Calculated properties

tetragonal MgF₂ [P4₂/mnm, tetragonal], brittle cleavage parallel to the (001) crystallographic plane, rutile structure, cleaved between atomic layers 1.52 Å apart, both surfaces terminated by Mg and F; r2SCAN (remark: on a k-mesh that may miss the band edges); theoretical band gap (at a rigid opening of 0.15 Å) 8.01 eV; theoretical band gap (at a rigid opening of 0.3 Å) 7.87 eV; theoretical band gap (at a rigid opening of 0.45 Å) 7.67 eV; theoretical band gap (at a rigid opening of 0.49 Å) 7.60 eV; theoretical band gap (at a rigid opening of 0.6 Å) 7.42 eV; theoretical band gap (at a rigid opening of 0.8 Å) 7.07 eV
amorphous In-Ga-Zn oxide (In:Ga:Zn = 2:1:3), O atom (bonded to 2 In and 1 Ga; 3.77 Å from the defect) at interstitial H (charge +1; as a hydroxyl; nearest metals Zn at 2.4 Å, Zn at 2.4 Å, In at 2.7 Å, In at 2.8 Å and In at 2.8 Å); LAK on r²SCAN geometries (remark: such values missed their lab check; a learned potential made the glass); quadrupole coupling C_Q of ¹⁷O 4.48 MHz
SiClF2 adsorbed on Mo/Si-terminated tetragonal MoSi2(110); rev-vdW-DF2; net Bader charge on the adsorbate -0.53 e; work function change on adsorption (one adsorbate per 1.25 nm²) 0.69 eV; highest harmonic wavenumber of the adsorbate 841 cm-1
wurtzite GaN, complex formed by a Fe atom occupying a Ga lattice site and a N vacancy, charge +2, spin 2, about Cs symmetry, nucleus: Fe with 3 N at 1.93 Å, part of the defect and with the most spin; HSE06 (remark: transition-metal guests' couplings missed their lab check; the orbital term is left out, and may be large); principal ⁵⁷Fe hyperfine value (smallest in size) -12.8 MHz; principal ⁵⁷Fe hyperfine value (middle in size) -13.0 MHz; principal ⁵⁷Fe hyperfine value (largest in size) -23.4 MHz; core-polarization part of the isotropic ⁵⁷Fe hyperfine coupling -31.4 MHz
trigonal Ni₂Al₃ [P3̄m1, trigonal], exactly stoichiometric; PBEsol + transition-state theory with r²SCAN vibrations (remark: the same calculation in r2SCAN missed its lab check on diffusion in compounds; leaves out a mechanism that could be faster; a lower path may exist); Arrhenius activation energy at 300 °C of the net-transport (not tracer) diffusivity of Al (along c) 3.68 eV; log10 of the net-transport (not tracer) diffusivity of Al in cm²/s at 100 °C (along c) -50.4; log10 of the net-transport (not tracer) diffusivity of Al in cm²/s at 300 °C (along c) -33.0; log10 of the net-transport (not tracer) diffusivity of Al in cm²/s at 400 °C (along c) -28.2
H₂O* + O* → 2 OH* on the Al/Ni-terminated NiAl(110) surface; harmonic transition-state theory on optB88-vdW//rev-vdW-DF2 (remark: the same calculation in rev-vdW-DF2 missed its lab check on barriers); log10 of the forward rate constant in s⁻¹ (200 °C, per site at unit coverages) 10.5; log10 of the forward rate constant in s⁻¹ (300 °C, per site at unit coverages) 10.8; log10 of the forward rate constant in s⁻¹ (400 °C, per site at unit coverages) 11.0; log10 of the backward rate constant in s⁻¹ (300 °C, per site at unit coverages) 9.5
atomic F on the Pd(100) surface, 1.6 F atoms/nm², most stable site; r²SCAN+rVV10 on rescaled rev-vdW-DF2 geometries (remark: the same calculation in rev-vdW-DF2 missed its lab check on pure metals); adsorption energy (F taken from gaseous HF minus ½ H2, negative if exothermic) 0.06 eV
aqueous conversion of [Ni(C4H3O6)(H2O)3]⁻ (octahedral, triplet, ligand bound by 1 alcohol O and 2 carboxyl O, protonated at alcohol O) to [Ni(C4H4O6)(OH)(H2O)2]⁻ (octahedral, triplet, ligand bound by 1 alcohol OH and 2 carboxyl O, protonated at alcohol O and coordinated alcohol O), balanced by liquid water; ligand, in any protonation state: L-tartrate; LC-ωPBE-D3(BJ)/SMD//B3LYP-D4 with no outer waters (remark: not checked against measurements); standard Gibbs energy change at 25 °C 7.8 kJ/mol
gas-phase complex formed between MoOCl₄ and cyclic OSiH₂OSiH₂ before they react to yield MoO(OSiH₂OSiH₂Cl)Cl₃, singlet; second reactant: a molecular model of a siloxane ring of two Si; surface modeled: silica; r²SCAN-D4//ωB97X-D3(BJ) (remark: not checked against measurements); enthalpy at 298 K relative to the separated reactants -70.0 kJ/mol
(2×1)-reconstructed Si₀.₅Ge₀.₅(100) surface with each dimer atom terminated by one chlorine atom, etch step (*Ge)(*Si)(*SiCl)GeCl + HCl(g) → (*Ge)(*Si)GeCl2 + *SiHCl (HCl breaking the Ge-Si dimer bond), at the Ge that starts bonded to Cl at 2.16, Si at 2.41, Si at 2.47 and Ge at 2.44 Å, whose 2.47 Å bond breaks, 1.22 nm² cell; HSE06-D3(BJ)//r²SCAN+rVV10 with a ωB97M-V cluster correction (remark: not checked against measurements; one random arrangement of the alloy); adsorption energy before reaction (negative if bound) -0.16 eV; reaction energy (from the separated reactants to the product) 0.04 eV
monoclinic HfO₂, N atom occupying an O lattice site, O site in a shell of 3 Hf, mean radius 2.08 Å, charge states +3 and +2 with net moments of 0 μB and 1 μB respectively, the +3 state being metastable; HISS + one-dimensional multiphonon theory with HSE06 coupling (remark: one charge is never the lowest (negative U); a lower electronic state was found; the host also self-traps holes; the repulsion is overstated; such values missed their lab check badly, and real capture can be far faster); direct multiphonon capture cross-section at 300 K (hole capture at charge +2) 1.2e-20 cm²
bare Si(100), with buckled dimers (p(2×2)), Al atom (in CH3AlCl; bonded to C and Cl, and to 2 Si of the surface) of reacted AlMe2Cl (split into CH3AlCl (on Si) and CH3 (on Si)), coverage 0.85 per nm²; r²SCAN ΔSCF on r²SCAN+rVV10 geometries (remark: its lab check passed, but had no case like this; its calibration, in a metal, may not carry over; other products may be lower); core-level Al 2p3/2 binding energy (from the vacuum level of the adsorbate-free surface, calibrated to one measured line) 77.87 eV
ZrCp(NMe2)3 adsorbed on bare α-quartz SiO2(0001), closed by siloxane bridges, coverage 0.70 per nm², intact; r²SCAN+rVV10 (remark: not checked against measurements); adsorption energy (negative if bound) -0.65 eV
amorphous indium gallium zinc oxide (In:Ga:Zn = 5:1:3 in atomic ratio) with interstitial oxygen, net defect charge -1, oxygen forming bonds of 2.18 and 2.19 Å to indium and 2.20 Å to zinc; r2SCAN (remark: a learned potential made the glass); Bader charge of that O -0.84 e
gaseous Zr(OMe)2, name: dimethoxozirconium; ωB97M-V//ωB97X-D3(BJ); Zr 5s share of the extra electron's orbital in the relaxed anion 68 %; Zr 4d share of the extra electron's orbital in the relaxed anion 23 %; share of the extra electron's orbital in the relaxed anion that lies outside the free atoms' occupied shells 7 %; root-mean-square radius of the extra electron's orbital in the relaxed anion 2.7 Å
zinc-blende GaSb [F4̄3m, cubic], Oᵢ migration, path: the lowest for long-range travel, charge 0; r2SCAN (remark: not checked against measurements); migration barrier 1.29 eV; migration volume (positive if pressure raises the barrier) 0.1 Å³; slope of the migration barrier with tensile biaxial strain in the (001) plane (minimum over orientations) -14 meV/%; slope of the migration barrier with tensile biaxial strain in the (001) plane (maximum over orientations) 26 meV/%; slope of the migration barrier with tensile strain under uniaxial stress along [110] (minimum over orientations) -7 meV/%; slope of the migration barrier with tensile strain under uniaxial stress along [110] (maximum over orientations) 28 meV/%
(111) facet of Ir; r²SCAN+rVV10; d-band centre of top-layer Ir relative to the Fermi level -2.32 eV
amorphous InGaZnO4, Ga atom (bonded to 4 O; 3.87 Å from the defect) at interstitial H (charge +1; as a hydroxyl; nearest metals Zn at 2.3 Å, Zn at 2.4 Å, Zn at 2.5 Å, In at 2.5 Å and In at 2.7 Å); r2SCAN (remark: not checked against measurements; a learned potential made the glass; without the cell's charged background, about 0.2 eV higher per unit of positive charge; with the core hole its sign may differ); initial-state Ga 1s binding-energy shift (relative to its element's mean in the defect-free film) -0.40 eV; initial-state Ga 1s binding-energy shift (relative to the same atom without the defect) 0.01 eV
clean W(110), methoxo(methyl)bis(methylcyclopentadienyl)hafnium adsorbed on a full inhibitor layer of acetic acid (bound by AcOH → C2H3O2* + ½ H2; 7.4 per nm²), less one molecule per cell,, lateral cell area: 1.48 nm²; r²SCAN+rVV10 (remark: not checked against measurements); molecular adsorption energy (negative if bound) -0.55 eV
single Al atom adsorbed on Ti(0001); RPBE (remark: the same calculation in r2SCAN+rVV10 missed its lab check on barriers); hopping diffusion barrier in the easiest direction 0.089 eV
aqueous-phase Si–O bond rupture by OH⁻ in a strained SiO₂ model (Si(OH)₂-O unit of the Si(OH)₂O(SiH₂O) ring), with 3 extra explicit water molecules and 1 M etchant, via an associative route; PBE0-D3(BJ)/SMD//B3LYP-D4 (remark: this method missed its lab check; the change with temperature is unreliable); log10 of the Eyring rate per bond in s⁻¹ (80 °C, 1 mol/L of etchant) 6.2
wurtzite AlN with O on 12.5% of the anion sites and compensating vacancies on 4.17% of the cation sites, stress-free, Al46N42O6 cell, uniform polarization reversal through the layered hexagonal structure; r2SCAN; spontaneous polarization (half the charge switched along c) 126.8 μC/cm²
the reaction Pt(Cp)* → Pt(cyclo[CCHCHCHCH])* + H* on Si-terminated PtSi(011) (axes b < a < c); harmonic transition-state theory on rev-vdW-DF2 (remark: this method missed its lab check on barriers; the barrier may be too low, as DFT didn't follow the whole path); log10 of the forward rate constant in s⁻¹ (200 °C) 5.8; log10 of the forward rate constant in s⁻¹ (300 °C) 7.2; log10 of the forward rate constant in s⁻¹ (400 °C) 8.2; log10 of the backward rate constant in s⁻¹ (300 °C, per site at unit coverages) 4.2
the aqueous cleavage of the Si-O bond of Si(OSi(OH)3)F2-OSi(OH)3 (a cluster model of SiO2) by HF with H3O⁺, 3 further explicit waters, etchant at 1 mol/L, its parts already together, associative path; ωB97M-V/SMD//B3LYP-D4 (remark: this method missed its lab check); electronic energy of the product complex relative to the separated reactants -51.3 kJ/mol